Compound, Symmetry, Functional, Result
Ag2 In1 Zn1, P4/mmm, r2SCAN+rVV10, density 9.40 g/cm3; energy relative to competing phases 45 meV per atom; cohesive energy 2.68 eV per atom; D(EF) 0.20 per eV per atom
Cu2 Ni1 S5 W1, C2, r2SCAN+rVV10, magnetic moment per atom 0.00 μB per atom